When an O vacancy with 2 N in place of 2 O beside it near the interface of amorphous SiO2 on amorphous InGaZnO4 (model 2) (1.3 Å into the amorphous InGaZnO4 from interface 2) is calculated with HISS (remark: one site in one model; a metastable level in HSE06; a nearby site is lower; a lower state of another sort isn't counted; the defect moves or rebonds away from this site; includes a wider rearrangement of the stack; an unsure charge correction; the same calculation in HSE06 missed its lab check), the thermodynamic transition level ε(+3/+2) relative to the valence band maximum of amorphous InGaZnO₄ is 2.08 eV.